When marcasite FeS2 in Pnnm is calculated with r²SCAN shifted to the HSE06 gap, the refractive index at 589 nm (along a) is 3.94, the refractive index at 589 nm (along b) is 3.79 and the refractive index at 589 nm (along c) is 3.58. In the lab, FeS2 (Pa-3) shows a refractive index of 3.07 and a refractive index of 2.6 (at 550 nm). We ran r²SCAN+rVV10 shifted to the HSE06 gap on CsAgGa2Cl8 in P-3 and found that its refractive index at 589 nm (across c) is 1.77 and its refractive index at 589 nm (along c) is 1.76. We ran r²SCAN+rVV10 shifted to the HSE06 gap on C10H9BrN2O3 in P-1 and found that its refractive index at 589 nm (at 17° from b) is 1.57, its refractive index at 589 nm (at 26° from a) is 1.87 and its refractive index at 589 nm (at 26° from c) is 2.71. When Na5CoO2S in P4/mmm is calculated with r²SCAN shifted to the HSE06 gap, the refractive index at 589 nm (across c) is 1.96 and the refractive index at 589 nm (along c) is 1.79. When C₁₂H₁₀Li₂O₆ in C2/c is calculated with r²SCAN+rVV10 shifted to the HSE06 gap, the refractive index at 589 nm (along b) is 1.58, the refractive index at 589 nm (at 23° from c) is 1.85 and the refractive index at 589 nm (at 22° from a) is 2.20. We ran r²SCAN shifted to the HSE06 gap on Cs₃TeF₈ in I4̄2m and found that its refractive index at 589 nm (across c) is 1.50 and its refractive index at 589 nm (along c) is 1.44. We ran r²SCAN shifted to the HSE06 gap + spin-orbit coupling on BiScIn₂S₆ in P2₁/m and found that its refractive index at 589 nm (at 39° from c) is 2.94, its refractive index at 589 nm (at 13° from a) is 3.15 and its refractive index at 589 nm (along b) is 3.17. When YPoBr in Pmmn is calculated with r²SCAN shifted to the HSE06 gap + spin-orbit coupling, the refractive index at 589 nm (along a) is 3.30, the refractive index at 589 nm (along b) is 3.85 and the refractive index at 589 nm (along c) is 2.65. When HfSi2O6 in C2/c is calculated with r²SCAN shifted to the HSE06 gap, the refractive index at 589 nm (at 4° from c) is 1.68, the refractive index at 589 nm (along b) is 1.70 and the refractive index at 589 nm (nearly perpendicular to the bc plane) is 1.72. When CaPb₄S₅ in Immm is calculated with r²SCAN shifted to the HSE06 gap + spin-orbit coupling, the refractive index at 589 nm (along a) is 4.11, the refractive index at 589 nm (along b) is 4.61 and the refractive index at 589 nm (along c) is 4.12. We ran r²SCAN+rVV10 shifted to the HSE06 gap on C₁₂H₈MoN₂O₄Zn in P2₁/m and found that its refractive index at 589 nm (along b) is 1.73, its refractive index at 589 nm (at 26° from a) is 2.12 and its refractive index at 589 nm (at 15° from c) is 2.36. We ran r²SCAN+rVV10 shifted to the HSE06 gap on C₁₅H₉BrMnN₃O₃ in P1̄ and found that its refractive index at 589 nm (nearly perpendicular to the bc plane) is 1.76, its refractive index at 589 nm (at 34° from c) is 2.04 and its refractive index at 589 nm (at 31° from b) is 2.29.